DFT results

| formula | case | functional | remark | ΔE relative to on-surface F [eV] |
|---|---|---|---|---|
| subsurface F_i in ScSi(010) (Sc termination) | axes c < a < b, the most weakly bound atom of an adsorbed layer of 5.2 F atoms/nm² (3 per cell), with the others left on the surface, most stable site 2.15 to 4.3 Å deep | RPBE on rescaled rev-vdW-DF2 geometries | the same calculation in rev-vdW-DF2 missed its lab check on pure metals | 1.56 |
| atomic fluorine incorporated interstitially just below the (111)-oriented Pd surface | 6 F* per cell, areal density 10.1 nm⁻², weakest-binding one moved to its minimum-energy site 2.15–4.3 Å under the surface, other F* staying adsorbed | rev-vdW-DF2 | this method missed its lab check on pure metals; metastable, as a structure with a displaced host atom lies over 1 eV lower; reference state: metastable, as a structure with a displaced host atom lies lower | 2.39 |